We ran r2SCAN on triclinic AuGaClBr<sub>3</sub> (space group P1, No. 1) and found that its lowest zone-center optical phonon frequency (negative if imaginary) is 29.33 cm-1.
We ran rVV10 on monoclinic C<sub>2</sub>H<sub>8</sub>FN<sub>4</sub>O<sub>4</sub>P (space group Cc, No. 9) and found that its lowest zone-center optical phonon frequency (negative if imaginary) is 29.03 cm-1.
When triclinic C<sub>7</sub>H<sub>8</sub>O<sub>2</sub>Te (space group P-1, No. 2) (at 4 gigapascals) is calculated with rVV10, the lowest zone-center optical phonon frequency (negative if imaginary) is 45.65 cm-1.
When hexagonal ZrSiC<sub>2</sub> (space group P6<sub>3</sub>mc, No. 186) is calculated with PET-OMAD-S (machine-learned potential), the lowest zone-center optical phonon frequency (negative if imaginary) is 60.99 cm-1.
We ran MACE-MPA-0 (machine-learned potential) on rhombohedral Mn<sub>2</sub>NiMoO<sub>6</sub> (space group R3, No. 146) and found that its lowest zone-center optical phonon frequency (negative if imaginary) is -131.7 cm-1.
When rhombohedral CdGaPTe (space group R3m, No. 160) is calculated with PET-OMAD-S (machine-learned potential), the lowest zone-center optical phonon frequency (negative if imaginary) is 44.04 cm-1.
When CaPbGe2O6 (space group Fm-3m) is calculated with MACE-MPA-0 (machine-learned potential), the lowest zone-center optical phonon frequency (negative if imaginary) is -160.1 cm-1.
When epsilon-FeSi (space group P2<sub>1</sub>3, No. 198) is calculated with LDA, the lowest zone-center optical phonon frequency (negative if imaginary) is 215.2 cm-1.
We ran MACE-MPA-0 (machine-learned potential) on CoCu4Al7 (space group Cmm2) and found that its lowest zone-center optical phonon frequency (negative if imaginary) is -68.61 cm-1.
When alpha-Li<sub>3</sub>N (biaxially strained by -1% in the (0001) plane) is calculated with AM05, the lowest zone-center optical phonon frequency (negative if imaginary) is -100.5 cm-1.
When orthorhombic Sb<sub>2</sub>GaPAs<sub>2</sub> (space group Imm2, No. 44) is calculated with r2SCAN (remark: doubtful: it relaxed to a cell whose proportions differ from the given one's by over 8%), the lowest zone-center optical phonon frequency (negative if imaginary) is 55.92 cm-1.
We ran PET-OMAD-S+D3(BJ) (machine-learned potential) on triclinic C<sub>16</sub>H<sub>10</sub>ZnN<sub>4</sub>O<sub>2</sub> (space group P-1, No. 2) (at 1 gigapascals) and found that its lowest zone-center optical phonon frequency (negative if imaginary) is -79.33 cm-1.